compound  case  method  remark  result
I-substituted H/4H-SiC(000-1) (one H atop each outermost C, 3.1 H per nm² replaced)  reaction H(surface) + HI(g) → I(surface) + H2(g), 0.98 nm² supercell  r2SCAN+rVV10  this method missed its lab check on metals; on the hexagonally stacked one of this polytype's two terraces  mean energy change of the reaction on going from zero to this coverage 0.27 eV; ΔEr averaged over the coverage interval starting at 1.0 nm⁻² and ending at this coverage 0.28 eV
β-Si3N4(10-10) slab with 0.8 HBr adsorbed per nm² of its initially bare face  reaction HBr(g) → HBr(surface, split or whole), 1.32 nm² supercell  RPBE//r2SCAN+rVV10  not checked against measurements; a rebuilt layer, which a real surface needn't reach  mean energy change of the reaction on going from zero to this coverage -3.58 eV